an antipolar o-Hf$_{0.5}$Zr$_{0.5}$O$_2$ (100) film (Pbca, freestanding, 6 cation layers thick) (10.0 x 5.2 x 5.1 Å reference cell for hkl, interleaved Hf and Zr planes, top and bottom surfaces each with 1 NH$_3$ adsorbed per 27 Å² cell) was studied in r²SCAN+rVV10 (remark: not checked against measurements), where its E$_{surf}$ (mean of both faces, relative to the crystal and free NH3 at 0 K) equals 1.23 J/m2, its total energy referenced to the bulk monoclinic (P21/c) crystal and isolated NH$_3$ molecules at T = 0 K equals 359.8 meV per cation and its parent bulk phase energy with the monoclinic (P21/c) bulk set to zero equals 21.6 meV per cation.
Within r²SCAN on r²SCAN+rVV10 geometries, an antipolar o-HfO$_2$ (211) film (Pbca, freestanding, 5 cation layers thick) (3 adsorbed HF per face per 89 Å² surface unit cell, indices based on a 10.0 × 5.2 × 5.0 Å unit cell) (remark: not checked against measurements) is found to have an E$_{surf}$ (mean of both faces, relative to the crystal and free HF at 0 K) of 0.25 J/m2, a total energy referenced to the bulk monoclinic (P21/c) crystal and isolated HF molecules at T = 0 K of 113.0 meV per cation, a parent bulk phase energy with the monoclinic (P21/c) bulk set to zero of 44.1 meV per cation and a [E(slab + n HF) − E(bare slab) − n E(HF)]/n of -2.103 eV.
Within PBEsol on r²SCAN+rVV10 geometries, a slab model of the tetragonal ZrO$_2$ (112) surface (P42/nmc, free-standing, 8 cation layers) (Miller indices refer to a 3.6 × 3.6 × 5.2 Å cell, 2 O per 37 Å² cell on each surface replaced by 2 F each) (remark: not checked against measurements; it may have no barrier to the lower form; only metastable) is found to have an E$_{surf}$ (mean of both faces, relative to the crystal and free HF and H2O at 0 K) of -0.54 J/m2, a ΔE vs. bulk m-phase (P21/c) and free HF and H$_2$O at 0 K of -76.3 meV per cation and a vacuum-level difference ΔE$_{vac}$ between the two sides (absolute value) of 0.00 eV.
the 10-cation-layer free-standing (110) slab of NaCl-type ZnO (Fm-3m) ((2×2) cell, 3 HF(ads)/51 Å² on each side) was studied in r²SCAN on r²SCAN+rVV10 geometries (remark: not checked against measurements), where its E$_{surf}$ (mean of both faces, relative to the crystal and free HF at 0 K) equals -0.48 J/m2, its E$_{rel}$ (refs. bulk P63mc WZ and free HF, 0 K) equals 126.1 meV per cation, its bulk energy of the source polymorph relative to wurtzite (P63mc) equals 203.3 meV per cation and its [E(slab + n HF) − E(bare slab) − n E(HF)]/n equals -2.392 eV.
Within PBEsol, the (4-1-30) surface of Co (space group P63/mmc) (unreconstructed, terrace ending in a close pair of planes, vicinal to (10-10), second lowest-energy edge termination in PBEsol, whose least coordinated atom is Co with 5 neighbours) (remark: not checked against measurements) is found to have an E$_{surf}$ of 3.12 J/m2. Experiment gives Co (phase not stated) a mean surface energy of 2.282 J/m² (high temperature, printed temperature unit doubtful).
Within r²SCAN+rVV10, the 4-cation-layer brookite TiO$_2$(111) slab in vacuum (4 adsorbed H$_2$O per face per 74 Å² surface unit cell, indices based on a 9.2 × 5.4 × 5.1 Å unit cell) (remark: this method missed its lab check) is found to have an E$_{surf}$ (mean of both faces, relative to the crystal and free H2O at 0 K) of 0.06 J/m2 and a [E(slab + n H$_2$O) − E(bare slab) − n E(H$_2$O)]/n of -1.331 eV.
Within r²SCAN+rVV10, an unsupported (11-20)-oriented slab of 7 cation layers from the P-3m1 hexagonal polymorph of La$_2$O$_3$ (indices based on a 3.9 × 3.9 × 6.1 Å unit cell, bare surfaces) (remark: not checked against measurements) is found to have an E$_{surf}$ (mean of both faces) of 1.31 J/m2, a film energy above the hexagonal bulk (P-3m1) of 484.8 meV per cation and a vacuum-level difference ΔE$_{vac}$ between the two sides (absolute value) of 0.01 eV.
a free-standing fluorite (Fm-3m) CeO$_2$(111) slab with 6 cation layers (1×2 lateral cell, bare surfaces) was studied in r²SCAN+rVV10 (remark: not checked against measurements), where its E$_{surf}$ (mean of both faces) equals 1.05 J/m2, its energy with respect to the fluorite-type bulk (Fm-3m) equals 279.9 meV per cation and its vacuum-level difference ΔE$_{vac}$ between the two sides (absolute value) equals 0.00 eV.
a free-standing (100) film of 6 cation layers cut from body-centred tetragonal (P42/mnm) AlN (indexed on a 5.3 × 5.3 × 3.1 Å cell, 2×1 cell, with 2 HF taken up on each face per 33 Å² cell) was studied in LDA on r²SCAN+rVV10 geometries (remark: not checked against measurements), where its E$_{surf}$ (mean of both faces, relative to the crystal and free HF at 0 K) equals -1.19 J/m2, its E$_{rel}$ (refs. bulk P63mc WZ and free HF, 0 K) equals -121.5 meV per cation, its bulk energy of the source polymorph relative to wurtzite (P63mc) equals 81.2 meV per cation and its [E(slab + n HF) − E(bare slab) − n E(HF)]/n equals -3.031 eV.
free-standing GeO$_2$(110) (α-PbO$_2$-type parent phase, Pbcn, No. 60, thickness of 4 cation layers) (2 adsorbed HF per face per 33 Å² surface unit cell, indices based on a 4.3 × 5.3 × 4.8 Å unit cell) was studied in r²SCAN on r²SCAN+rVV10 geometries (remark: not checked against measurements), where its E$_{surf}$ (mean of both faces, relative to the crystal and free HF at 0 K) equals -0.66 J/m2, its relative energy (bulk P42/mnm rutile plus free HF at 0 K taken as zero) equals -58.8 meV per cation, its bulk energy of the corresponding polymorph with respect to rutile (P42/mnm) equals 108.8 meV per cation and its [E(slab + n HF) − E(bare slab) − n E(HF)]/n equals -2.140 eV.
Within LDA on rescaled PBEsol geometries, the (597) surface of NiSi2 (fluorite structure, unreconstructed, terrace ending in a whole Si-Ni-Si layer, vicinal to (111), third lowest-energy edge termination in PBEsol at midway chemical potentials, whose least coordinated atom is Ni with 4 neighbours, with 1 fewer Si atom per period than the crystal and its terraces would have) (remark: not checked against measurements) is found to have an E$_{surf}$ (chemical potentials midway between the pure elements' limits) of 1.51 J/m2.
Within r²SCAN on r²SCAN+rVV10 geometries, a (010) slab in vacuum with 10 cation layers cleaved from bulk θ-Al$_2$O$_3$ (space group C2/m) (3 adsorbed HF per face per 64 Å² surface unit cell, indices based on a 11.8 × 2.9 × 5.6 Å unit cell) (remark: not checked against measurements) is found to have an E$_{surf}$ (mean of both faces, relative to the crystal and free HF at 0 K) of 0.16 J/m2, an E$_{rel}$ (refs. bulk R-3c α phase and free HF, 0 K) of 86.6 meV per cation, a polymorph energy difference, parent bulk minus α (corundum, R-3c) of 54.6 meV per cation and a [E(slab + n HF) − E(bare slab) − n E(HF)]/n of -2.332 eV.
free-standing SnO$_2$(001) (α-PbO$_2$-type parent phase, Pbcn, No. 60, thickness of 3 cation layers) (indices based on a 4.7 × 5.7 × 5.2 Å unit cell, bare surfaces) was studied in HSE06 on r²SCAN+rVV10 geometries (remark: not checked against measurements), where its E$_{surf}$ (mean of both faces) equals 1.60 J/m2, its total energy referenced to the bulk rutile structure (space group P42/mnm) equals 959.0 meV per cation, its bulk energy of the corresponding polymorph with respect to rutile (P42/mnm) equals 59.1 meV per cation and its vacuum-level difference ΔE$_{vac}$ between the two sides (absolute value) equals 0.00 eV.
an isolated (100)-oriented GaN film with 6 cation layers, taken from the body-centred tetragonal P42/mnm structure (2×1 slab with H$_2$O adsorbed on both sides, 4 per 35 Å² on each, indexed to a 5.5 × 5.5 × 3.2 Å cell) was studied in LDA on r²SCAN+rVV10 geometries (remark: the same calculation in r2SCAN+rVV10 missed its lab check), where its E$_{surf}$ (mean of both faces, relative to the crystal and free H2O at 0 K) equals -1.80 J/m2 and its [E(slab + n H$_2$O) − E(bare slab) − n E(H$_2$O)]/n equals -1.702 eV.
a free-standing (010) film of 10 cation layers cut from β (C2/m) Ga2O3 (indexed on a 12.2 × 3.0 × 5.8 Å cell, with 3 NH3 taken up on each face per 69 Å² cell) was studied in PBEsol on r²SCAN+rVV10 geometries (remark: not checked against measurements), where its E$_{surf}$ (mean of both faces, relative to the crystal and free NH3 at 0 K) equals 0.31 J/m2, its relative energy with respect to bulk β (C2/m) and isolated NH$_3$ molecules at 0 K equals 67.6 meV per cation and its [E(slab + n NH$_3$) − E(bare slab) − n E(NH$_3$)]/n equals -1.508 eV.
The (331) surface of Ni (space group Fm-3m) (unreconstructed, vicinal to (111)) was studied in r²SCAN+rVV10 on rescaled PBEsol geometries (remark: not checked against measurements), where its E$_{surf}$ equals 2.76 J/m2. When Ni (Fm-3m) is measured, the mean surface energy is 2.28 J/m².